Calculated properties

[GGA-PBEsol] VPd₂Cu (Fmmm, orthorhombic), Nb_V defect, 1 out of 8: substitutional energy = -0.4 eV
[GGA-PBEsol] TiFeIrGa (F-43m, cubic), Pt_Ir defect, 1 out of 8: substitutional energy = 0.3 eV
[HSE06 hybrid DFT] CaAu₈Al₄ (C2/m, monoclinic), In_Al defect, 1 out of 8: substitutional energy = 0.8 eV
[PET-OMAD-S (machine-learned potential)] RbMgBi (P4/nmm, tetragonal), Sb_Bi defect, 1 out of 8: substitutional energy = -0.3 eV